DFT results

Within r²SCAN, the (201) facet of Ag₃Zn in #64 (remark: on (201), O next to Ag and Zn, H to Ag) is found to have a r2SCAN H₂O* dissociation barrier of 1.16 eV, a dissociative adsorption barrier of gas-phase H₂O (r2SCAN) of 0.87 eV, an energy of dissociatively adsorbed H₂O with adjacent fragments, using the r²SCAN functional of 0.08 eV and an energy of the H₂O dissociation transition state with the r2SCAN functional of 0.869 eV. Within r²SCAN, the (101̄0) facet of delta-AuSn in #194 (remark: on (10−10), O next to Sn, H to Au) is found to have a r2SCAN H₂O* dissociation barrier of 1.09 eV, a dissociative adsorption barrier of gas-phase H₂O (r2SCAN) of 0.84 eV, an energy of dissociatively adsorbed H₂O with adjacent fragments, using the r²SCAN functional of 0.29 eV and an energy of the H₂O dissociation transition state with the r2SCAN functional of 0.843 eV. Within r²SCAN, the (001) facet of ScGeSe in #129 (remark: on (001), O next to Sc, H to Se) is found to have a r2SCAN H₂O* dissociation barrier of 1.41 eV, a dissociative adsorption barrier of gas-phase H₂O (r2SCAN) of 0.87 eV, an energy of dissociatively adsorbed H₂O with adjacent fragments, using the r²SCAN functional of 0.71 eV and an energy of the H₂O dissociation transition state with the r2SCAN functional of 0.871 eV. The (11-2) surface of Ni7Ir3 in C2/m was studied in r²SCAN (remark: on (11−2), O next to Ni, H to Ir), where its r2SCAN H₂O* dissociation barrier equals 0.76 eV, its dissociative adsorption barrier of gas-phase H₂O (r2SCAN) equals 0.25 eV and its energy of the H₂O dissociation transition state with the r2SCAN functional equals 0.248 eV. The (101̄0) facet of Cu₇Si₂ in #164 was studied in r²SCAN (remark: on the Cu2Si side of (10−10), nearest to Si), where its r2SCAN H₂O* dissociation barrier equals 0.82 eV, its dissociative adsorption barrier of gas-phase H₂O (r2SCAN) equals 0.45 eV and its energy of the H₂O dissociation transition state with the r2SCAN functional equals 0.452 eV. Within r²SCAN, the (111) facet of L12 TiPt₃ in #221 (remark: on (111), O next to Ti, H to Pt and Ti) is found to have a r2SCAN H₂O* dissociation barrier of 0.49 eV and an energy of the H₂O dissociation transition state with the r2SCAN functional of -0.456 eV. Within r²SCAN, the (001) surface of Ta4Mo3Fe in Pmmm (remark: on the TaFe side of (001), O nearest to Ta, H to Fe) is found to have a r2SCAN H₂O* dissociation barrier of 0.37 eV and an energy of the H₂O dissociation transition state with the r2SCAN functional of -0.425 eV. The (0001) facet of Ta₂Cr₂C₃ in #166 was studied in r²SCAN (remark: on (0001), next to Cr), where its r2SCAN H₂O* dissociation barrier equals 0.29 eV, its energy of the H₂O dissociation transition state with the r2SCAN functional equals -0.074 eV and its energy of dissociatively adsorbed H₂O with adjacent fragments, using the r²SCAN functional equals -2.64 eV. Within r²SCAN, the (0001) surface of Ca2Hg7 in P-3m1 (remark: on (0001), O next to Ca, H to Hg) is found to have a r2SCAN H₂O* dissociation barrier of 1.10 eV, a dissociative adsorption barrier of gas-phase H₂O (r2SCAN) of 0.85 eV, an energy of dissociatively adsorbed H₂O with adjacent fragments, using the r²SCAN functional of 0.09 eV and an energy of the H₂O dissociation transition state with the r2SCAN functional of 0.854 eV. The (010) facet of Mn₅FeCo₆ in #65 was studied in r²SCAN (remark: on the MnFeCo2 side of (010), O next to Co and Mn, H to Co, Fe and Mn), where its r2SCAN H₂O* dissociation barrier equals 0.58 eV and its energy of the H₂O dissociation transition state with the r2SCAN functional equals 0.081 eV. The (001) facet of LaRu₂Al₂B in #123 was studied in r²SCAN (remark: on the La side of (001), next to La), where its r2SCAN H₂O* dissociation barrier equals 0.10 eV and its energy of the H₂O dissociation transition state with the r2SCAN functional equals -0.637 eV. Within r²SCAN, the (110) facet of Co₂GaAl in #123 (remark: on (110), nearest to Al and Co) is found to have a r2SCAN H₂O* dissociation barrier of 0.50 eV, a dissociative adsorption barrier of gas-phase H₂O (r2SCAN) of 0.18 eV, an energy of dissociatively adsorbed H₂O with adjacent fragments, using the r²SCAN functional of -0.99 eV and an energy of the H₂O dissociation transition state with the r2SCAN functional of 0.177 eV.